DFT results

formula	symmetry	method	remark	result
MgTlAlGeAs4	I-4	r²SCAN+rVV10	-	mean atomic volume 25.2 Å³ per atom
monoclinic NaVO₃(111̄) slab	No. 9	r²SCAN+rVV10	perhaps lowered by a distortion	surface energy σ 0.68 J m⁻²
orthorhombic Ru₂CuAl₃	No. 65	r²SCAN	-	E_f -0.67 eV per atom
cubic ordered Zr₀.₅Ti₀.₅Fe₂	No. 216	r²SCAN	-	modulus of rigidity 86 GPa; Young's modulus 214 GPa
orthorhombic GeTe₂(011) slab	No. 43	r²SCAN	-	surface energy σ 0.18 J m⁻²
tetragonal FeCo₉	No. 83	r²SCAN	-	net spin moment 1.93 Bohr magnetons per atom
rhombohedral Y₈ZnHf₇N₁₆	No. 166	r²SCAN	-	bulk modulus 215 GPa
monoclinic Ni₄VO₄(PO₄)F₂	No. 14	Boltzmann equation in r²SCAN+U	-	fraction of the lattice thermal conductivity from wave-like tunneling at 300 K in r2SCAN with a Hubbard U correction 19 %; r2SCAN+U average phonon linewidth-to-frequency ratio at 300 K 2.0 %
orthorhombic Zn₂SiAs₃	No. 44	r²SCAN	-	mean atomic volume 21.5 Å³ per atom
orthorhombic BaMgZnS₃	No. 31	r²SCAN	without LO-TO splitting	ω_max(Γ) 379 1/cm
Zn3GaAl4	R-3m	r²SCAN, from the Fermi surface	-	average plasma frequency 10.54 eV
monoclinic Rb₃ReO₅	No. 4	r²SCAN	-	modulus of rigidity 11 GPa; Young's modulus 29 GPa